LuInTa2O8 in P2, -1.5% biaxial strain in the (001) plane by DFT (LDA) → computed lowest direct band-gap energy E_dir 3.799 eV